DFT results

HfFeRhSn in F-43m, no. 216 by r2SCAN -> Hf 5d PDOS per atom integrated over occupied states 3.1, centre of gravity of the occupied Hf 5d states with respect to the Fermi energy -2.81 eV, Fe 3d PDOS per atom integrated over occupied states 6.9, centre of gravity of the occupied Fe 3d states with respect to the Fermi energy -1.72 eV, Rh 4d PDOS per atom integrated over occupied states 8.4, centre of gravity of the occupied Rh 4d states with respect to the Fermi energy -3.07 eV
Ca3Pd6PtB2 in R-3m, no. 166 by r2SCAN -> Pd 4d PDOS per atom integrated over occupied states 9.3, centre of gravity of the occupied Pd 4d states with respect to the Fermi energy -3.60 eV, Pt 5d PDOS per atom integrated over occupied states 9.3, centre of gravity of the occupied Pt 5d states with respect to the Fermi energy -2.69 eV, B 2p PDOS per atom integrated over occupied states 2.4, centre of gravity of the occupied B 2p states with respect to the Fermi energy -4.61 eV
VNi6Cu in P-6m2, no. 187 by r2SCAN -> V 3d PDOS per atom integrated over occupied states 3.9, centre of gravity of the occupied V 3d states with respect to the Fermi energy -2.70 eV, Ni 3d PDOS per atom integrated over occupied states 8.8, centre of gravity of the occupied Ni 3d states with respect to the Fermi energy -2.08 eV, Cu 3d PDOS per atom integrated over occupied states 9.7, centre of gravity of the occupied Cu 3d states with respect to the Fermi energy -2.99 eV
Ba3GaAs3 in Pnma by r2SCAN+rVV10 -> Ba 5p PDOS per atom integrated over occupied states 6.0, Ba 5p-band center vs. VBM (occupied states) -13.19 eV, Ga 4s PDOS per atom integrated over occupied states 1.1, Ga 4s-band center vs. VBM (occupied states) -6.72 eV, Ga 4p PDOS per atom integrated over occupied states 2.1, As 4s PDOS per atom integrated over occupied states 1.7
Sr3LaBiCu2HgO10 in P1, no. 1 by r2SCAN+U -> O 2p PDOS per atom integrated over occupied states 5.1, centre of gravity of the occupied O 2p states with respect to the Fermi energy -3.02 eV
LaInPo2 in Amm2, no. 38 by r2SCAN+rVV10 -> In 5p PDOS per atom integrated over occupied states 1.6, In 5p-band center vs. VBM (occupied states) -3.81 eV, Po 6p PDOS per atom integrated over occupied states 4.3, Po 6p-band center vs. VBM (occupied states) -2.83 eV
ScWReO8 in P3m1 by r2SCAN+rVV10 -> O 2p PDOS per atom integrated over occupied states 4.7, O 2p-band center vs. VBM (occupied states) -2.20 eV
HgZnNi2F8 in Cmmm, no. 65 by r2SCAN+U -> F 2p PDOS per atom integrated over occupied states 5.7, F 2p-band center vs. VBM (occupied states) -3.10 eV
NH4LuCl4 in C2/c, no. 15 by r2SCAN+rVV10 -> Lu 4f PDOS per atom integrated over occupied states 14, Lu 4f-band center vs. VBM (occupied states) -2.88 eV, Cl 3p PDOS per atom integrated over occupied states 5.5, Cl 3p-band center vs. VBM (occupied states) -1.46 eV
InAlCl4 in Pnma, no. 62 by r2SCAN+rVV10 -> In 5s PDOS per atom integrated over occupied states 2.0, In 5s-band center vs. VBM (occupied states) -1.51 eV, In 5p PDOS per atom integrated over occupied states 0.6, Al 3p PDOS per atom integrated over occupied states 1.5, Cl 3p PDOS per atom integrated over occupied states 5.4, Cl 3p-band center vs. VBM (occupied states) -2.44 eV
NbPdGe in Pnma by r2SCAN -> Nb 4d PDOS per atom integrated over occupied states 4.3, centre of gravity of the occupied Nb 4d states with respect to the Fermi energy -2.41 eV, Pd 4d PDOS per atom integrated over occupied states 9.2, centre of gravity of the occupied Pd 4d states with respect to the Fermi energy -4.06 eV, Ge 4s PDOS per atom integrated over occupied states 1.3, centre of gravity of the occupied Ge 4s states with respect to the Fermi energy -9.88 eV
Na2USnCl8 in P2/m, no. 10 by r2SCAN+U -> Cl 3p PDOS per atom integrated over occupied states 5.4, Cl 3p-band center vs. VBM (occupied states) -2.83 eV
Rb3Tl4InI8 in R-3m by r2SCAN+rVV10 -> Rb 4p PDOS per atom integrated over occupied states 6.0, Rb 4p-band center vs. VBM (occupied states) -10.69 eV, Tl 6s PDOS per atom integrated over occupied states 2.0, Tl 6s-band center vs. VBM (occupied states) -4.46 eV, Tl 6p PDOS per atom integrated over occupied states 0.9, In 5s PDOS per atom integrated over occupied states 1.9
Rb2Li14Sn3O14 in Immm, no. 71 by r2SCAN -> Rb 4p PDOS per atom integrated over occupied states 5.9, Rb 4p-band center vs. VBM (occupied states) -9.68 eV, Sn 5s PDOS per atom integrated over occupied states 0.7, Sn 5s-band center vs. VBM (occupied states) -5.60 eV, Sn 5p PDOS per atom integrated over occupied states 1.0, Sn 5p-band center vs. VBM (occupied states) -3.11 eV
Ni6AsTe2 in I4mm, no. 107 by r2SCAN -> Ni 3d PDOS per atom integrated over occupied states 8.9, centre of gravity of the occupied Ni 3d states with respect to the Fermi energy -1.97 eV, As 4s PDOS per atom integrated over occupied states 1.6, centre of gravity of the occupied As 4s states with respect to the Fermi energy -12.89 eV, As 4p PDOS per atom integrated over occupied states 3.8, centre of gravity of the occupied As 4p states with respect to the Fermi energy -5.73 eV
Sc6GeP2Se3 in C2/m, no. 12 by r2SCAN -> Sc 3d PDOS per atom integrated over occupied states 1.8, centre of gravity of the occupied Sc 3d states with respect to the Fermi energy -3.13 eV, Ge 4s PDOS per atom integrated over occupied states 1.4, centre of gravity of the occupied Ge 4s states with respect to the Fermi energy -8.71 eV, Ge 4p PDOS per atom integrated over occupied states 3.4, centre of gravity of the occupied Ge 4p states with respect to the Fermi energy -2.13 eV